Simulation summary

When monoclinic RbScSeS (Pc) (2/2 superlattice) is calculated with r²SCAN, the enthalpy of formation is -1.93 eV per atom. When tetragonal Ta<sub>4</sub>W<sub>2</sub>TiAl (P4/mmm) (1/1 superlattice) is calculated with MS-B86bl, the enthalpy of formation is -0.06 eV per atom. When monoclinic Mn<sub>3</sub>Fe<sub>3</sub>Co<sub>2</sub> (P2<sub>1</sub>/m) (2/2 superlattice) is calculated with PET-OMat-S (machine-learned potential), the G<sub>VRH</sub> is 132.2 GPa, the modulus of elasticity (Hill average) is 314.5 GPa, the Poisson's ratio (Voigt–Reuss–Hill average) is 0.190, the polycrystalline P-wave velocity is 6.179 km/s, the S-wave velocity of the polycrystalline material is 3.823 km/s and the Debye temperature from elastic constants is 576.2 K. We ran SevenNet-0+D3(BJ) (machine-learned potential) on NbSeSH (R3m) (1 + 1 superlattice) and found that its G<sub>VRH</sub> is 19.29 GPa, its modulus of elasticity (Hill average) is 53.01 GPa, its C<sub>11</sub> is 209.7 GPa, its C<sub>12</sub> is 154.1 GPa, its C<sub>13</sub> is 16.10 GPa and its C<sub>33</sub> is 53.08 GPa. We ran GGA-PBEsol on RhAuCd2In2 (P4/mmm) (2 + 2 superlattice) and found that its average volume per atom is 21.7 A^3/atom. We ran GGA-PBEsol on chalcopyrite MgSiP<sub>2</sub> and found that its enthalpy of formation is -0.42 eV per atom. When tetragonal SrMg<sub>2</sub>P<sub>2</sub> (I4/mmm) is calculated with HSE, the harmonic average of the effective mass of holes over crystal directions is 0.467 m0. When rhombohedral Pt<sub>2</sub>Co<sub>3</sub>Cu<sub>3</sub> (R-3m) (1/1 superlattice) is calculated with MACE-MPA-0 (machine-learned potential), the G<sub>VRH</sub> is 76.61 GPa, the modulus of elasticity (Hill average) is 201.5 GPa, the Poisson's ratio (Voigt–Reuss–Hill average) is 0.315, the polycrystalline P-wave velocity is 4.773 km/s, the S-wave velocity of the polycrystalline material is 2.479 km/s and the Debye temperature from elastic constants is 354.8 K. When monoclinic Mg<sub>2</sub>Cd<sub>4</sub>S<sub>4</sub>TeSe (Cm) is calculated with r²SCAN, the average volume per atom is 26.6 A^3/atom. We ran HISS on zircon GdVO<sub>4</sub> and found that its largest on-site spin moment is 6.939 μB. When hexagonal KInO<sub>2</sub> (P6<sub>3</sub>/mmc) is calculated with SevenNet-0 (machine-learned potential), the bulk modulus K is 84 GPa. When tetragonal ErVS<sub>4</sub> (I4<sub>1</sub>/amd) is calculated with SevenNet-l3i5 (machine-learned potential), the C<sub>44</sub> is 6.75 GPa, the highest Gamma-point phonon wavenumber of the calculated cell is 495.8 cm⁻¹, the Poisson's ratio (Voigt–Reuss–Hill average) is 0.403, the polycrystalline P-wave velocity is 4.535 km/s, the S-wave velocity of the polycrystalline material is 1.828 km/s and the Debye temperature from elastic constants is 213.3 K. When Mn2FeIr2CoAlGa (P-4m2) (2 + 2 superlattice) is calculated with GGA-PBEsol, the average volume per atom is 12.4 A^3/atom. When tetragonal CaPt<sub>2</sub>Sb<sub>2</sub> (P4/nmm) is calculated with GGA-PBEsol, the density of states N(E) averaged over approximately E<sub>F</sub> ± 0.4 eV is 0.459 states/eV per atom. When orthorhombic V<sub>2</sub>Ni<sub>3</sub>Pd<sub>3</sub> (Pmmn) (2/2 superlattice) is calculated with PET-OMat-S (machine-learned potential), the bulk modulus K is 189 GPa. When tetragonal ordered KBr<sub>0.5</sub>Cl<sub>0.5</sub> (P4/nmm) (2/2 superlattice) is calculated with GW (G0W0@HSE06), the calculated energy gap is 7.66 eV. We ran PET-OMat-S (machine-learned potential) on tetragonal HfCrCu<sub>6</sub> (P4/mmm) (1/1 superlattice) and found that its G<sub>VRH</sub> is 31.69 GPa, its modulus of elasticity (Hill average) is 87.26 GPa, its Poisson's ratio (Voigt–Reuss–Hill average) is 0.377, its polycrystalline P-wave velocity is 4.162 km/s, its S-wave velocity of the polycrystalline material is 1.851 km/s and its Debye temperature from elastic constants is 259.7 K. When tetragonal MgCdY<sub>6</sub>Al<sub>4</sub> (P4/mmm) (2/2 superlattice) is calculated with r²SCAN, the enthalpy of formation is -0.41 eV per atom. We ran MACE-MPA-0 (machine-learned potential) on orthorhombic BaMg<sub>2</sub>Pt (Cmcm) and found that its bulk modulus K is 37 GPa. When hexagonal Hf<sub>2</sub>OsAl<sub>3</sub> (P6<sub>3</sub>/mmc) is calculated with GGA-PBEsol, the average volume per atom is 16.5 A^3/atom. When AlB2-type WB<sub>2</sub> is calculated with LDA, the density of states N(E) averaged over approximately E<sub>F</sub> ± 0.4 eV is 0.448 states/eV per atom. When trigonal ordered CdSe<sub>0.5</sub>S<sub>0.5</sub> (P3m1) (3/3 superlattice) is calculated with Stillinger-Weber (force field), the average volume per atom is 26.2 A^3/atom. When orthorhombic GdYRu<sub>2</sub>Pd<sub>2</sub> (Pmma) (2/2 superlattice) is calculated with GGA-PBEsol, the calculated density is 10.33 g/cc, the mean nearest-neighbour (NN) spacing is 2.727 Å, the cell length a is 5.021 Å, the unit-cell edge length b is 5.356 Å, the lattice parameter c is 7.906 Å and the mean Y–neighbor distance (16 nearest neighbors) is 3.156 Å. When Li2Au2SeS (C2/m) (2 + 2 superlattice) is calculated with rSCAN, the harmonic average of the effective mass of holes over crystal directions is 0.500 m0.